Calculated properties

Calculations on a (110)-oriented MoWNbTa surface [P4mm] (9.0 Å thick film) with DFT (LDA) yield a work function Φ of 4.84 eV.

Calculations on a (100)-oriented Co3Mo surface [Pmmn] (4.0 Å thick film) with DFT-r2SCAN (remark: doubtful) yield a work function Φ of 4.97 eV.

With DFT (LDA), we obtain for a (100)-oriented PtRh2Ru surface [I4/mmm] (5.7 Å thick film) a work function Φ of 5.24 eV.

With SG4, we obtain for a (001)-oriented AuLa2 surface [Pnma] (14.1 Å thick film) a work function Φ of 2.45 eV.

With DFT-r2SCAN, we obtain for the (110) surface of ZrTa2NbN4 [P4mm] (8.8 Å film) a work function Φ of 2.60 eV.

With DFT-HSE06, we obtain for a slab model of the (001) surface of Y2MgSe3 (ca. 9 Å thick, in the ordered crystal's own setting, outermost Y sites occupied by Sc) a work function Φ of 2.17 eV.

With DFT-HSE06, we obtain for a (100)-oriented CrW3B4 surface [Imm2] (7.7 Å thick film) a work function Φ of 4.57 eV.

Calculations on a (010)-oriented BiRhSr surface [P21/m] (11.3 Å thick film) with optB88-vdW yield a work function Φ of 3.17 eV.

With DFT-PBEsol, we obtain for a (110)-oriented LaMgSi2 surface [I41/amd] (7.6 Å thick film) a work function Φ of 3.69 eV.

With DFT-r2SCAN, we obtain for a (001)-oriented Ag2Pd surface [Pnma] (9.1 Å thick film) (remark: doubtful) a work function Φ of 4.49 eV.

With DFT-PBEsol, we obtain for a (001)-oriented NbTi4CN4 surface [I4/mmm] (10.6 Å thick film) a work function Φ of 2.99 eV.

With vdW-DF, we obtain for a (001)-oriented IrCa4 surface [I41/amd] (6.1 Å thick film) a work function Φ of 1.72 eV.

With DFT-PBEsol, we obtain for a Br-on-Se substitution in a sheet of Mo2S2SeTe (site fraction 1/6) (remark: doubtful) a work function Φ of 3.69 eV.

Calculations on a Te-on-I substitution in a sheet of CdI2 (site fraction 1/24) with GAM yield a work function Φ of 5.92 eV.

Calculations on a (10-10)-oriented GaCu2Y3Mg3 surface [P-62m] (19.3 Å thick film) with DFT (LDA) yield a work function Φ of 3.38 eV.

Calculations on a (110)-oriented Ga5PtRh4 surface [P4/mmm] (6.2 Å thick film) with DFT (LDA) yield a work function Φ of 4.90 eV.

With DFT-PBEsol, we obtain for a (110)-oriented AlCoIrV surface [F-43m] (8.3 Å thick film) a work function Φ of 4.88 eV.

With r²SCAN+rVV10, we obtain for the (100) surface of Ni7GaP2 [I4/mmm] (7.2 Å film) a work function Φ of 4.76 eV.

With DFT-HSE06, we obtain for a (001)-oriented perovskite NbCaO3 surface (5.5 Å thick film) a work function Φ of 2.44 eV.

Calculations on the (001) surface of MgRhIn2 [Cmcm] (4.2 Å film) with HSEsol yield a work function Φ of 3.51 eV.

With DFT-r2SCAN, we obtain for a (001) film of Mo2Pd3 (about 10 Å thick ({100} on the underlying cubic axes), with Ag for the outermost Pd) a work function Φ of 4.07 eV.

Calculations on a (101) film of Mg5Y (about 13 Å thick ({301} on the underlying tetragonal axes), with Ca for the outermost Mg) with DFT-HSE06 yield a work function Φ of 2.94 eV.

Calculations on the (100) surface of La5IrGa2 [Pbam] (19.8 Å film) with HSE12s yield a work function Φ of 2.47 eV.

Calculations on a (101)-oriented Sc3Y4 surface [I4/mmm] (6.8 Å thick film) with optPBE-vdW yield a work function Φ of 3.25 eV.

With DFT-HSE06, we obtain for a (010)-oriented IrFe5 surface [Cmmm] (17.3 Å thick film) a work function Φ of 3.21 eV.

Calculations on a slab model of the (010) surface of V2Ti3C5 (~8 Å thick, outermost Ti replaced by Cr) with BLYP (remark: doubtful) yield a work function Φ of 3.95 eV.

With DFT-r2SCAN, we obtain for the (100) surface of TiV3 [P4/nmm] (6.0 Å film) a work function Φ of 3.59 eV.

With DFT-PBEsol, we obtain for a (100)-oriented Co2BaSi2 surface [I4/mmm] (7.8 Å thick film) a work function Φ of 2.89 eV.

Calculations on a (100)-oriented AgLaMgSi2 surface [I-4m2] (6.4 Å thick film) with r²SCAN+SOC yield a work function Φ of 3.89 eV.

With DFT-PBEsol, we obtain for the (010) surface of InGa3PSb3 [P1] (6.4 Å film) a work function Φ of 4.76 eV.

Calculations on a (100)-oriented GaAuMg2Sr surface [I4mm] (4.4 Å thick film) with DFT-PBEsol yield a work function Φ of 3.07 eV.

Calculations on a slab model of the (10-10) surface of In2Sc3Mg (~9 Å thick ({211} of the parent cubic lattice)) with v2-sregTM yield a work function Φ of 3.73 eV.